Calculated properties

Within binary-encounter-Bethe (BEB) theory on G0W0 levels//ωB97X-D3(BJ), gaseous SnClI3 (name: chlorotriiodotin) (remark: not checked against measurements) is found to have a Maxwell-averaged electron ionisation rate coefficient ⟨σv⟩ at T$_{e}$ = 2 eV of 9.8e-16 m³/s, a Maxwell-averaged electron ionisation rate coefficient ⟨σv⟩ at T$_{e}$ = 3 eV of 7.6e-15 m³/s, a Maxwell-averaged electron ionisation rate coefficient ⟨σv⟩ at T$_{e}$ = 5 eV of 4.5e-14 m³/s and a Maxwell-averaged electron ionisation rate coefficient ⟨σv⟩ at T$_{e}$ = 10 eV of 2e-13 m³/s.
Within binary-encounter-Bethe (BEB) theory on G0W0 levels//ωB97X-D3(BJ), gaseous Ti(C5Me5)H3 (name: trihydrido(pentamethylcyclopentadienyl)titanium) (remark: not checked against measurements) is found to have a Maxwell-averaged electron ionisation rate coefficient ⟨σv⟩ at T$_{e}$ = 2 eV of 1.1e-15 m³/s, a Maxwell-averaged electron ionisation rate coefficient ⟨σv⟩ at T$_{e}$ = 3 eV of 7.8e-15 m³/s, a Maxwell-averaged electron ionisation rate coefficient ⟨σv⟩ at T$_{e}$ = 5 eV of 4.7e-14 m³/s and a Maxwell-averaged electron ionisation rate coefficient ⟨σv⟩ at T$_{e}$ = 10 eV of 2.3e-13 m³/s.
gaseous LaCp2H (name: bis(cyclopentadienyl)hydridolanthanum) was studied in binary-encounter-Bethe (BEB) theory on G0W0 levels//ωB97X-D3(BJ) (remark: not checked against measurements), where its Maxwell-averaged electron ionisation rate coefficient ⟨σv⟩ at T$_{e}$ = 2 eV equals 2e-15 m³/s, its Maxwell-averaged electron ionisation rate coefficient ⟨σv⟩ at T$_{e}$ = 3 eV equals 1.2e-14 m³/s, its Maxwell-averaged electron ionisation rate coefficient ⟨σv⟩ at T$_{e}$ = 5 eV equals 5.9e-14 m³/s and its Maxwell-averaged electron ionisation rate coefficient ⟨σv⟩ at T$_{e}$ = 10 eV equals 2.5e-13 m³/s.
gaseous WO2(NEt2)2 (name: bis(diethylamido)dioxotungsten) was studied in binary-encounter-Bethe (BEB) theory on G0W0 levels//ωB97X-D3(BJ) (remark: not checked against measurements), where its Maxwell-averaged electron ionisation rate coefficient ⟨σv⟩ at T$_{e}$ = 2 eV equals 7.8e-16 m³/s, its Maxwell-averaged electron ionisation rate coefficient ⟨σv⟩ at T$_{e}$ = 3 eV equals 6.4e-15 m³/s, its Maxwell-averaged electron ionisation rate coefficient ⟨σv⟩ at T$_{e}$ = 5 eV equals 4.4e-14 m³/s and its Maxwell-averaged electron ionisation rate coefficient ⟨σv⟩ at T$_{e}$ = 10 eV equals 2.4e-13 m³/s.
Within binary-encounter-Bethe (BEB) theory on G0W0 levels//ωB97X-D3(BJ), gaseous HfCp2Cl (name: chlorobis(cyclopentadienyl)hafnium) (remark: not checked against measurements) is found to have a Maxwell-averaged electron ionisation rate coefficient ⟨σv⟩ at T$_{e}$ = 2 eV of 2.3e-15 m³/s, a Maxwell-averaged electron ionisation rate coefficient ⟨σv⟩ at T$_{e}$ = 3 eV of 1.2e-14 m³/s, a Maxwell-averaged electron ionisation rate coefficient ⟨σv⟩ at T$_{e}$ = 5 eV of 6e-14 m³/s and a Maxwell-averaged electron ionisation rate coefficient ⟨σv⟩ at T$_{e}$ = 10 eV of 2.6e-13 m³/s.
gaseous NbO(OH)(OiPr)2 (name: hydroxodiisopropoxooxoniobium) was studied in binary-encounter-Bethe (BEB) theory on Hartree-Fock orbitals with an ωB97M-V threshold (remark: not checked against measurements), where its Maxwell-averaged electron ionisation rate coefficient ⟨σv⟩ at T$_{e}$ = 2 eV equals 2.4e-16 m³/s, its Maxwell-averaged electron ionisation rate coefficient ⟨σv⟩ at T$_{e}$ = 3 eV equals 2.6e-15 m³/s, its Maxwell-averaged electron ionisation rate coefficient ⟨σv⟩ at T$_{e}$ = 5 eV equals 2.2e-14 m³/s and its Maxwell-averaged electron ionisation rate coefficient ⟨σv⟩ at T$_{e}$ = 10 eV equals 1.4e-13 m³/s.
Within binary-encounter-Bethe (BEB) theory on Hartree-Fock orbitals with an ωB97M-V threshold, gaseous SbCl2(SMe) (name: dichloro(methanethiolato)antimony) (remark: not checked against measurements) is found to have a Maxwell-averaged electron ionisation rate coefficient ⟨σv⟩ at T$_{e}$ = 2 eV of 4.8e-16 m³/s and a Maxwell-averaged electron ionisation rate coefficient ⟨σv⟩ at T$_{e}$ = 3 eV of 3.9e-15 m³/s.
gaseous As(NCO)3 (name: tris(isocyanato)arsine) was studied in binary-encounter-Bethe (BEB) theory on G0W0 levels//ωB97X-D3(BJ) (remark: not checked against measurements), where its Maxwell-averaged electron ionisation rate coefficient ⟨σv⟩ at T$_{e}$ = 2 eV equals 1.9e-16 m³/s, its Maxwell-averaged electron ionisation rate coefficient ⟨σv⟩ at T$_{e}$ = 3 eV equals 2e-15 m³/s, its Maxwell-averaged electron ionisation rate coefficient ⟨σv⟩ at T$_{e}$ = 5 eV equals 1.5e-14 m³/s and its Maxwell-averaged electron ionisation rate coefficient ⟨σv⟩ at T$_{e}$ = 10 eV equals 9.3e-14 m³/s.
gaseous ZnEt(NCO) (name: ethyl(isocyanato)zinc) was studied in binary-encounter-Bethe (BEB) theory on G0W0 levels//ωB97X-D3(BJ) (remark: not checked against measurements), where its Maxwell-averaged electron ionisation rate coefficient ⟨σv⟩ at T$_{e}$ = 2 eV equals 2.3e-16 m³/s, its Maxwell-averaged electron ionisation rate coefficient ⟨σv⟩ at T$_{e}$ = 3 eV equals 2.1e-15 m³/s, its Maxwell-averaged electron ionisation rate coefficient ⟨σv⟩ at T$_{e}$ = 5 eV equals 1.5e-14 m³/s and its Maxwell-averaged electron ionisation rate coefficient ⟨σv⟩ at T$_{e}$ = 10 eV equals 8.3e-14 m³/s.
Within binary-encounter-Bethe (BEB) theory on G0W0 levels//ωB97X-D3(BJ), gaseous CuCp(PH3) (name: (cyclopentadienyl)(phosphine)copper) (remark: not checked against measurements) is found to have a Maxwell-averaged electron ionisation rate coefficient ⟨σv⟩ at T$_{e}$ = 2 eV of 1.1e-15 m³/s, a Maxwell-averaged electron ionisation rate coefficient ⟨σv⟩ at T$_{e}$ = 3 eV of 6.4e-15 m³/s, a Maxwell-averaged electron ionisation rate coefficient ⟨σv⟩ at T$_{e}$ = 5 eV of 3.3e-14 m³/s and a Maxwell-averaged electron ionisation rate coefficient ⟨σv⟩ at T$_{e}$ = 10 eV of 1.5e-13 m³/s.
gaseous MoH(CO)5 (name: pentacarbonylhydridomolybdenum) was studied in binary-encounter-Bethe (BEB) theory on G0W0 levels//ωB97X-D3(BJ) (remark: not checked against measurements), where its Maxwell-averaged electron ionisation rate coefficient ⟨σv⟩ at T$_{e}$ = 2 eV equals 8.1e-16 m³/s, its Maxwell-averaged electron ionisation rate coefficient ⟨σv⟩ at T$_{e}$ = 3 eV equals 5e-15 m³/s, its Maxwell-averaged electron ionisation rate coefficient ⟨σv⟩ at T$_{e}$ = 5 eV equals 2.8e-14 m³/s and its Maxwell-averaged electron ionisation rate coefficient ⟨σv⟩ at T$_{e}$ = 10 eV equals 1.4e-13 m³/s.
gaseous Fe(PF3)3 (name: tris(trifluorophosphine)iron) was studied in binary-encounter-Bethe (BEB) theory on Hartree-Fock orbitals with an ωB97M-V threshold (remark: not checked against measurements), where its Maxwell-averaged electron ionisation rate coefficient ⟨σv⟩ at T$_{e}$ = 2 eV equals 3.3e-16 m³/s, its Maxwell-averaged electron ionisation rate coefficient ⟨σv⟩ at T$_{e}$ = 3 eV equals 2.1e-15 m³/s and its Maxwell-averaged electron ionisation rate coefficient ⟨σv⟩ at T$_{e}$ = 5 eV equals 1.3e-14 m³/s.
gaseous VCl3(OtBu) (name: (tert-butoxo)trichlorovanadium) was studied in binary-encounter-Bethe (BEB) theory on G0W0 levels//ωB97X-D3(BJ) (remark: not checked against measurements), where its Maxwell-averaged electron ionisation rate coefficient ⟨σv⟩ at T$_{e}$ = 2 eV equals 4.3e-16 m³/s, its Maxwell-averaged electron ionisation rate coefficient ⟨σv⟩ at T$_{e}$ = 3 eV equals 4.2e-15 m³/s, its Maxwell-averaged electron ionisation rate coefficient ⟨σv⟩ at T$_{e}$ = 5 eV equals 3.1e-14 m³/s and its Maxwell-averaged electron ionisation rate coefficient ⟨σv⟩ at T$_{e}$ = 10 eV equals 1.7e-13 m³/s.
Within binary-encounter-Bethe (BEB) theory on Hartree-Fock orbitals with an ωB97M-V threshold, gaseous As(iPr)3 (name: triisopropylarsine) (remark: not checked against measurements) is found to have a Maxwell-averaged electron ionisation rate coefficient ⟨σv⟩ at T$_{e}$ = 2 eV of 9.2e-16 m³/s, a Maxwell-averaged electron ionisation rate coefficient ⟨σv⟩ at T$_{e}$ = 3 eV of 6.3e-15 m³/s, a Maxwell-averaged electron ionisation rate coefficient ⟨σv⟩ at T$_{e}$ = 5 eV of 3.8e-14 m³/s and a Maxwell-averaged electron ionisation rate coefficient ⟨σv⟩ at T$_{e}$ = 10 eV of 2e-13 m³/s.
Within binary-encounter-Bethe (BEB) theory on Hartree-Fock orbitals with an ωB97M-V threshold, gaseous NbCl4(OtBu) (name: (tert-butoxo)tetrachloroniobium) (remark: not checked against measurements) is found to have a Maxwell-averaged electron ionisation rate coefficient ⟨σv⟩ at T$_{e}$ = 2 eV of 3.3e-16 m³/s, a Maxwell-averaged electron ionisation rate coefficient ⟨σv⟩ at T$_{e}$ = 3 eV of 3.5e-15 m³/s, a Maxwell-averaged electron ionisation rate coefficient ⟨σv⟩ at T$_{e}$ = 5 eV of 2.8e-14 m³/s and a Maxwell-averaged electron ionisation rate coefficient ⟨σv⟩ at T$_{e}$ = 10 eV of 1.7e-13 m³/s.
gaseous BMe2(tBu) (name: (tert-butyl)dimethylborane) was studied in binary-encounter-Bethe (BEB) theory on Hartree-Fock orbitals with an ωB97M-V threshold (remark: not checked against measurements), where its Maxwell-averaged electron ionisation rate coefficient ⟨σv⟩ at T$_{e}$ = 2 eV equals 2.8e-16 m³/s, its Maxwell-averaged electron ionisation rate coefficient ⟨σv⟩ at T$_{e}$ = 3 eV equals 2.7e-15 m³/s, its Maxwell-averaged electron ionisation rate coefficient ⟨σv⟩ at T$_{e}$ = 5 eV equals 2e-14 m³/s and its Maxwell-averaged electron ionisation rate coefficient ⟨σv⟩ at T$_{e}$ = 10 eV equals 1.2e-13 m³/s.